Calculated properties

molybdenite (molybdenum disulfide) [P6_3/mmc, No. 194], point defect Co_Mo by HSE (remark: this method missed its lab check on levels) → zero phonon line (electron capture at charge 0) 0.98 eV, relaxation energy (electron capture at charge 0) 0.02 eV, emission peak if radiative (electron capture at charge 0) 0.96 eV, emission width at 300 K (electron capture at charge 0) 0.07 eV
amorphous In-Ga oxide (In:Ga = 2:1), In atom (bonded to 5 O; 3.60 Å from the defect) at interstitial H (charge -1; as H on metal; nearest metals Ga at 1.6 Å, In at 2.1 Å, In at 2.6 Å, In at 3.2 Å and In at 3.5 Å) by HSE06 on r²SCAN geometries (remark: such values missed their lab check, which had only other elements; a learned potential made the glass; usually not the lowest form at this charge) → quadrupole coupling C_Q of ¹¹⁵In 323 MHz
quartz (silica) [P3_221, No. 154], (F_i + Al_Si) complex, net spin 1 μB at charge -1 and 0 μB at charge -2 by r²SCAN (remark: it has rearranged away from the named sites; the pair isn't bound at some charges; such values missed their lab check) → emission width at 0 K (electron capture at charge -1) 0.83 eV, emission width at 0 K (hole capture at charge -2) 0.54 eV
amorphous oxide of In and Zn in the atomic ratio 1:3, Zn atom (bonded to 4 O; 2.87 Å from the defect) at an O vacancy (charge +2; the missing O was bonded to 1 In and 3 Zn; nearest metals Zn at 2.4 Å, In at 2.4 Å, Zn at 2.5 Å, Zn at 2.7 Å and Zn at 2.9 Å) by HSE06 on r²SCAN geometries (remark: such values missed their lab check; a learned potential made the glass) → quadrupole coupling C_Q of ⁶⁷Zn 31.3 MHz
clean (110) surface of molybdenum, S atom (bonded to 4 Mo of the surface) of adsorbed atomic S, coverage 0.89 per nm² by r²SCAN ΔSCF on r²SCAN+rVV10 geometries → core-level S 2p3/2 binding energy (from the Fermi level, calibrated to one measured line) 161.61 eV
Ru24Ta36N40 (amorphous), melt-quenched, atoms at rest by r²SCAN + Kubo-Greenwood on PBEsol geometries (remark: this method missed its lab check on glasses; the true value may be far higher, owing to localization; not fully relaxed; a learned potential made the glass) → residual resistivity 371 μΩ cm
non-crystalline In–Ga–Zn oxide with [In]:[Ga]:[Zn] = 2:3:1, Zn atom (bonded to 4 O; 3.51 Å from the defect) at an O vacancy holding one H (charge -1; as H on metal; the missing O was bonded to 1 In, 2 Ga and 1 Zn; nearest metals Ga at 1.6 Å, Ga at 1.8 Å, Zn at 2.5 Å, In at 2.8 Å and Ga at 3.3 Å) by r²SCAN (remark: not checked against measurements; a learned potential made the glass; metals trap two of the electrons, and in HSE06 such forms are almost never as stable as charge +1; without the cell's charged background, about 0.2 eV higher per unit of positive charge; with the core hole its sign may differ) → initial-state Zn 1s binding-energy shift (relative to its element's mean in the defect-free film) -0.17 eV, initial-state Zn 1s binding-energy shift (relative to the same atom without the defect) 0.00 eV
O-vacancy–S complex near the interface of SiO2 on the basal polar faces of 4H-SiC, 0.9 Å into the amorphous SiO2 from interface 1, the Si face, (0001), of 4H-SiC against SiO2 by TASK (remark: one site in one model; one charge is only metastable; the same calculation in HSE06 missed its lab check) → transition level above valence band of 4H-SiC (+1/0) -0.56 eV
bare GaN(10-10), band of the umbrella of CH3 bonded to N (mixed with the antisymmetric deformation of CH3 bonded to N; 7 modes per cell) at the reacting site after the step Hf(NMe2)4 → Hf(NMe2)3* + NMe2*, 1.0 nm² cell by r²SCAN+rVV10 (remark: not checked against measurements; the product may have lower forms) → infrared intensity (per cell, field normal to the surface) 0.9 km/mol
oxygen vacancy (V_O) in the vicinity of the GeO2/Ge(001) interface, 4.8 Å into the amorphous GeO2 from interface 1, at a site bonded to 2 Ge by HSE (remark: one site in one model) → net spin moment (charge state 0) 0.00 μB, shortest distance across the vacancy, Ge-Ge (charge state 0) 2.52 Å
intermediate of the gas-phase silylation Ir(acac)(cod) + SiHCl3 → Ir(SiCl3)(cod) + Hacac, singlet, whose only reacting bonds are the old Ir-O and the new Ir-Si; Hacac: acetylacetone (enol), acac: acetylacetonate, cod: 1,5-cyclooctadiene by PBE0-D3(BJ)//ωB97X-D3(BJ) (remark: not checked against measurements) → enthalpy at 298 K relative to the separated reactants -86.5 kJ/mol
fluorinated monoclinic HfO2(001) surface with 7.6 bridging F atoms per nm², S atom (bonded to H and C, and to Hf of the surface; donating an H bond to O) of intact adsorbed EtSH, coverage 0.95 per nm² by HSE06 ΔSCF on r²SCAN+rVV10 geometries (remark: its lab check passed, but had no case like this; one of several forms of this termination; the surface is metastable, as it has a lower form) → core-level S 2p3/2 binding energy (from the vacuum level of the adsorbate-free surface, calibrated to one measured line) 169.23 eV
tantalum hemicarbide (Ta2C) [P-3m1, No. 164], point defect La_Ta by r²SCAN → Bader charge of La 0.95 e, magnetic moment of La 0 μB, relaxation volume 10.6 Å³, shortest La-C distance 2.45 Å, shortest La-Ta distance 2.90 Å
polar orthorhombic (Pca21) ZrO2, clamped to the polar phase's (101) plane at +1% biaxial strain, in its own lowest orientation by r²SCAN+rVV10 → mean Bader charge of Zr 2.69 e, mean Bader charge of O -1.35 e
amorphous oxide of Ga and Zn in the atomic ratio 5:1, O atom (bonded to 3 Ga and 1 Zn at 1.83 to 2.13 Å), defect-free, quenched sample 6 by LAK on r²SCAN geometries (remark: such values missed their lab check; a learned potential made the glass) → quadrupole coupling C_Q of ¹⁷O -2.09 MHz
wurtzite AlN [P63mc], Pt on Al's site, net spin 1 μB at charge +2 and 2 μB at charge +1 by DD-r²SCAN (remark: from an extrapolated curve; such barriers missed their lab check, and real ones can be far lower) → classical capture barrier from the configuration-coordinate curves (hole capture at charge +1) 0.07 eV
amorphous oxide of Ga and Zn in the atomic ratio 1:5, nearest metal to an H on metal at interstitial H (charge -1) by HSE06 ΔSCF on r²SCAN geometries (remark: not checked against measurements; a learned potential made the glass; some sites include a lasting rearrangement of the glass; most sites probably have a lower form) → scatter (1σ) of the core-level Zn 2p binding-energy shift (over 26 sites where that is Zn) 0.26 eV
amorphous Ga-Zn oxide (Ga:Zn = 1:2), O atom (bonded to 3 Ga; 3.64 Å from the defect) at interstitial H (charge -1; as a hydroxyl; nearest metals Zn at 2.4 Å, Zn at 2.5 Å, Ga at 2.6 Å, Zn at 2.7 Å and Ga at 3.2 Å) by HSE06 on r²SCAN geometries (remark: such values missed their lab check; a learned potential made the glass; the structure isn't a minimum in HSE06; metals trap two of the electrons, and in HSE06 such forms are almost never as stable as charge +1; includes a lasting rearrangement of the glass) → quadrupole coupling C_Q of ¹⁷O 5.82 MHz
β-Ga2O3 [C2/m], Ir on Ga's site, octahedral Ga site, neutral, averaged over directions by r²SCAN + T-matrix and Boltzmann transport (remark: this method missed its lab check) → threshold defect concentration (lowering the lattice thermal conductivity at 300 K by 10%) 9.3e+19 cm⁻³
GaAs(110) passivated with one OH group on every outermost Ga and one H atom on every outermost As, band of the torsion of OH bonded to Ga (the highest in wavenumber of 3 such; one mode per cell) at the reacting site after the step O-H* + MoO2Cl2 → O-MoO2Cl* + HCl, 1.4 nm² cell by r²SCAN+rVV10 (remark: not checked against measurements; the product may have lower forms) → infrared intensity (per cell, field normal to the surface) 14 km/mol
corundum (alumina), (Hf_Al + Hf_Al) complex, charge -1, spin 1/2, about Ci symmetry, nucleus: O with 3 Al at 1.83 to 2.11 Å and 1 Hf at 2.13 Å, 2.13 Å from the atom with the most spin, mean of 2 alike by HSE → isotropic ¹⁷O hyperfine coupling a -5.10 MHz, axial ¹⁷O hyperfine coupling b (A∥ = a + 2b) -4.24 MHz, quadrupole coupling eQVzz/h of ¹⁷O 2.77 MHz, field-gradient asymmetry η 0.61, net spin on the atom (in its Voronoi cell) 0.051 electrons, net s spin on the atom (in its PAW sphere) 0.001 electrons
Pt on S's site in free-standing monolayer 1T-SnS2 by dielectric-dependent range-separated hybrid r²SCAN (remark: such values missed their lab check) → transition level above valence band (+2/0) 1.15 eV, transition level below conduction band (+2/0) 2.43 eV, transition level relative to the vacuum level (+2/0) -6.87 eV
non-crystalline In–Ga–Zn oxide with [In]:[Ga]:[Zn] = 1:3:6, Ga atom (bonded to 4 O at 1.82 to 1.86 Å) (the higher in coupling of 2 such), defect-free, quenched sample 7 by LAK on r²SCAN geometries (remark: such values missed their lab check; a learned potential made the glass) → quadrupole coupling C_Q of ⁷¹Ga 11.8 MHz
CH3C(CH2)OH(a) → CH3C(CH)OH(a) + H(a) on the Ir(100) facet by optB88-vdW//rev-vdW-DF2 (remark: the same calculation in rev-vdW-DF2 missed its lab check) → activation barrier from the adsorbed reactant 0.41 eV, energy of the transition state relative to the gas-phase reactant -1.38 eV
(111) face of bare gold, ordered monolayer of the phosphonic acid C12H24F3O3P (R-PO(OH)2 → RPO3H* + ½ H2, R = 12,12,12-trifluorododecyl), 4.58 molecules per nm², 1 per cell by BEEF-vdW on rev-vdW-DF2 geometries (remark: this kind of calculation missed its lab check; such changes were mostly too negative; without the herringbone reconstruction) → change in work function on coating 0.58 eV
complex of Mg-for-Ga and Hf-for-Ga substitutions at a (21-30)-plane 180° domain wall in the wurtzite phase of GaN, an IDB* with a kink every 2½ cells, whose step moves those kinks, charge 0, defect at (0.333, 0.667, 0) and (-0.667, -0.333, 0) of the non-polar parent's cell, one defect per 87 Å² of wall by HSE06 on r²SCAN+rVV10 geometries (remark: not checked against measurements) → highest overall climb for the wall to pass the defect (easier direction) 1.260 eV, highest overall climb for the wall to pass the defect (harder direction) 1.349 eV, barrier for the same area of wall without the defect 1.137 eV
amorphous In-Zn oxide (In:Zn = 2:1), O atom (neighbours Zn at 1.94 Å (which has 4 O), In at 2.15 Å (6 O), In at 2.19 Å (6 O), In at 2.42 Å (6 O)), defect-free, quenched sample 1, 1 eV broadening, energy scale calibrated to ZnO's measured peak by r²SCAN with half a core hole (remark: not checked against measurements; a learned potential made the glass) → peak cross-section of the O K-edge absorption (1st of 3 peaks) 1.09 Mb, peak cross-section of the O K-edge absorption (2nd of 3 peaks) 1.10 Mb, peak cross-section of the O K-edge absorption (3rd of 3 peaks) 0.37 Mb
GaAl7N8 [Cm, No. 8], point defect Ag_Ga, an ordered alloy by DD-RSH-CAM → distance from the Ag atom to its nearest neighbour, N (charge -1) 2.15 Å, displacement of the Ag atom from the lattice site (charge -1) 0.02 Å, distance from the Ag atom to its nearest neighbour, N (charge -2) 2.23 Å, displacement of the Ag atom from the lattice site (charge -2) 0.10 Å
the reaction CH2NH2* → CH2* + NH2* on Si-terminated Mo5Si3(110) by RPBE//rev-vdW-DF2 → activation barrier from the adsorbed reactant 1.24 eV
bare MgO(100) modified by 2:1 F-for-O replacement (5.7/nm²), recoil ejection of Mg from the surface, kick along the outward normal to the Mg atom, which has 3 Mg-O and 2 Mg-F bonds to the surface and lies 2.27 Å below the highest atom, 1.41 nm² cell at 0 K, one trajectory after a recoil of 13.92 eV by r²SCAN molecular dynamics → rise of the Mg (at 5.19 fs) 0.54 Å, rise of the Mg (at 10.67 fs) 1.08 Å, rise of the Mg (at 15.71 fs) 1.52 Å, rise of the Mg (at 22.75 fs) 2.05 Å, rise of the Mg (at 31.33 fs) 2.58 Å, rise of the Mg (at 39.81 fs) 3.02 Å
reaction of the F⁻ anion with the silicon nitride model compound Si(NH2)3-NH2 to break the Si–N bond under aqueous conditions, no further explicit waters, etchant at 1 mol/L, associative path by PBE0-D3(BJ)/SMD//B3LYP-D4 (remark: this method missed its lab check; with so few waters the barrier may be far off; ωB97M-V's Si-N barriers are far below those from measured etch rates) → Gibbs energy barrier at 25 °C (largest rise from the reactants or any minimum reached first) 109.2 kJ/mol, log10 of the Eyring rate per bond in s⁻¹ (25 °C, 1 mol/L of etchant) -6.3
hydrogen-passivated (2×1) reconstruction of the silicon (001) surface, outside the reaction site, reaction AsHC(CH3)3* → AsH2* + CH2C(CH3)2(g) (β-hydride elimination; the group's β H atom goes to the As atom that bore the alkyl) at the two atoms of one dimer (Si-AsHC(CH3)3 and Si-H), 2.36 nm² cell by HSE06-D3(BJ)//r²SCAN+rVV10 with a CCSD(T) cluster correction (remark: not checked against measurements) → reaction energy (to the separated products) 1.14 eV, reaction energy (to the adsorbed products, before desorption) 0.90 eV, desorption energy of the gaseous product 0.24 eV